DFT results

According to EAM (force field), Al3Ni2 (space group R-3m, rhombohedral) has a volume of 13.5 Å³/atom.

At the MS2 level, ordered PdSe0.75S1.25 (space group R3, rhombohedral) ((0001) biaxial strain, ε = +0.8%) shows a computed band gap of 0.00 eV.

At the DFT (PBE) level, half-Heusler BiMgNi shows a volume of 20.6 Å³/atom.

According to DFT (PBEsol), tetragonal Mo5Si3 ((110) biaxial strain, ε = +4.5%) has a density of states within about 0.4 eV of the Fermi level of 0.711 states/eV per atom, an energy relative to the unstrained cell of 74.58 meV/atom and a mean in-plane stress, positive in tension of 17.27 GPa.